Computed values

With DFT-r2SCAN, we obtain for Cs2MgAuAs (P4/nmm, #129) a net moment of 0.00 μB/atom.

With DFT-r2SCAN, we obtain for PtZn2Al4 (Cmcm, #63) a density of 6.63 g/cm³, an energy above competing phases of 106 meV/atom, a cohesive energy of 3.62 eV/atom and a states at Fermi level of 0.25 per eV per atom.

Calculations on MgInAlSiO6 (R3) with DFT-r2SCAN yield an energy of formation of -2.68 eV/atom.

With DFT-r2SCAN, we obtain for VWC (Pna21, #33) an energy of formation of -0.35 eV/atom.

Calculations on RbYTi2O6 (P4/mmm, #123) with DFT-PBEsol yield an energy of formation of -3.11 eV/atom.

Calculations on GdAg7Mn7InF48 (P1, #1) with r2SCAN+U (remark: the magnetic order is undecided) yield a lead of parallel spins over the best other order of -14 meV per magnetic atom.

Calculations on YSGG garnet with DFT-PBEsol yield a mean surface energy of the equilibrium shape of 1.49 J/m², a flatness of the equilibrium shape of 1, an elongation of the equilibrium shape of 1, a sphericity of the equilibrium shape of 0.95 and a formation energy of a 5 nm particle of -2.916 eV per atom.

With DFT-r2SCAN, we obtain for Ba5Mo4O15 (P-3m1, #164) an energy of formation of -2.72 eV/atom.

Calculations on Ni7Ga16TeS32 (C2/m, #12) with r2SCAN+rVV10 yield a volume of 19.9 Å³/atom.

Calculations on wurtzite beryllium selenide (P63mc, #186) with DFT-r2SCAN yield a mean electron mass of 0.39 m_e.

With DFT-r2SCAN, we obtain for Fe5NiAl4 (11-23) (R3m, #160) a surface energy of 2.10 J/m2.

With DFT-PBEsol, we obtain for TaNb4S4 (130) (I4/m, #87) a surface energy of 1.29 J/m2.